Compound  Symmetry  System  Theory  Remark  Result
GaIn2P3  P3m1, #156  In-site Ge (site 2 of 2), 1 in 8  PBE+D3  -  substitutional energy 0.9 eV
K6Cl5Br  P2/m  Sr substituting for K (site 4 of 4), 1 in 12  r²SCAN  -  computed largest gap near EF 4.907 eV; computed HOMO-LUMO gap 0.000 eV
GaBi (gallium bismuthide)  -  (110) surface slab, about 9 Å thick  LDA  doubtful: the gap is so narrow that the bands may be crossed or inverted  computed VBM–CBM gap 0.1 eV
CNNbTa  R3m, #160  neutral C vacancy, 28-atom cell, from the pure elements  PET-OMAD-S (machine-learned potential)  -  formation energy 0.8 eV